| crystal | symmetry | case | method | result |
|---|---|---|---|---|
| ordered Ga0.25Al0.75P0.75As0.25 (11-20) | P3m1, #156 | 9.7 Å film | hybrid DFT (HSE06) | mean distance to the nearest neighbour 2.349 Å; distance between the film's outermost nuclei 8.445 Å; shortest distance between two atoms 2.291 Å |
| La2Mg2NSb2 | I4/mmm, #139 | - | MS0 | density of states within about 0.4 eV of the Fermi level 0.336 states/eV per atom |